Q: What does DFT (r2SCAN) give for Al$_{2}$SiO$_{5}$ (P4$_{2}$/mnm, No. 136)?
A: The density is 2.47 g/cm³, the energy above competing phases is 232 meV/atom and the cohesive energy is 6.23 eV/atom.
Measurements on Al2SiO5 (andalusite, Pnnm) find a density of 3.15 g/cm³ (specific gravity of mineral).

Q: What does r²SCAN+U give for Ti$_{3}$SiO$_{8}$ (C2/c, No. 15)?
A: The density is 4.35 g/cm³ and the energy above competing phases is 69 meV/atom.

Q: What does DFT (r2SCAN) give for Ga2SiO3 (P-31m)?
A: The density is 4.78 g/cm³, the energy above competing phases is 276 meV/atom, the cohesive energy is 4.97 eV/atom and the states at Fermi level is 0.14 per eV per atom.

Task: estimate the r²SCAN+U result for AuHfTiO$_{5}$ (Cmm2, No. 35).
Answer: density 8.14 g/cm³ and energy above competing phases 60 meV/atom

Task: estimate the DFT (r2SCAN) result for Fe$_{2}$Ru$_{3}$RhSn$_{2}$ (Pn$\bar{3}$m, No. 224).
Answer: density 10.57 g/cm³, energy above competing phases -22 meV/atom, cohesive energy 5.22 eV/atom and states at Fermi level 0.22 per eV per atom

Task: estimate the DFT (r2SCAN) result for U3N5 (P21/c).
Answer: density 11.32 g/cm³, energy above competing phases -10 meV/atom and cohesive energy 6.72 eV/atom

Task: estimate the r²SCAN+rVV10 result for ScMg3TiSb4 (R3m).
Answer: density 4.84 g/cm³, energy above competing phases 136 meV/atom, cohesive energy 3.38 eV/atom and states at Fermi level 0.20 per eV per atom

Task: estimate the r²SCAN+U result for CoZrRuO$_{6}$ (P2$_{1}$/c, No. 14).
Answer: density 6.11 g/cm³ and energy above competing phases 96 meV/atom

Task: estimate the DFT (r2SCAN) result for Fe2Ga3Al5 (Pmmn).
Answer: density 5.18 g/cm³, energy above competing phases 61 meV/atom, cohesive energy 3.69 eV/atom and states at Fermi level 0.17 per eV per atom

Q: What does BEEF-vdW give for Pt5CuIn4 (Pmm2)?
A: The density is 13.08 g/cm³, the energy above competing phases is 35 meV/atom and the states at Fermi level is 0.30 per eV per atom.

Task: estimate the r²SCAN+rVV10 result for alpha-MoO$_{3}$.
Answer: density 4.83 g/cm³, energy above competing phases 24 meV/atom and cohesive energy 5.71 eV/atom
In the lab, it shows a density of 4.7 g/cm³ (298 K) and a cohesive energy of 5.5367 eV per atom (rhombic, 0 K).

Task: estimate the DFT (r2SCAN) result for Rb$_{8}$Sr$_{6}$Lu$_{6}$SnTe$_{7}$O$_{42}$ (P$\bar{1}$, No. 2).
Answer: density 6.78 g/cm³, energy above competing phases -12 meV/atom and cohesive energy 4.96 eV/atom

Task: estimate the DFT (r2SCAN) result for MnFe (Pm$\bar{3}$m, No. 221).
Answer: density 7.26 g/cm³, cohesive energy 3.81 eV/atom and states at Fermi level 0.521 per eV per atom

Q: What does DFT (r2SCAN) give for SrTaSO$_{7}$ (Aea2, No. 41)?
A: The density is 4.94 g/cm³, the energy above competing phases is 75 meV/atom and the cohesive energy is 5.72 eV/atom.

Task: estimate the DFT (r2SCAN) result for Ca$_{2}$NiAg (C2/m, No. 12).
Answer: density 3.99 g/cm³, energy above competing phases 5 meV/atom, cohesive energy 3.13 eV/atom and states at Fermi level 0.62 per eV per atom

Task: estimate the DFT (r2SCAN) result for Ag$_{2}$NbO$_{3}$ (C2/m, No. 12).
Answer: density 6.54 g/cm³, energy above competing phases 66 meV/atom, cohesive energy 5.13 eV/atom and states at Fermi level 0.06 per eV per atom